First-principles data

| formula | symmetry | functional | elongation of the equilibrium shape | flatness of the equilibrium shape | mean surface energy of the equilibrium shape [J/m²] | formation energy of a 5 nm particle [eV per atom] | sphericity of the equilibrium shape |
|---|---|---|---|---|---|---|---|
| HfTiRu2 | P4/mmm | r2SCAN | 1.03 | 1 | 2.71 | -0.492 | 0.96 |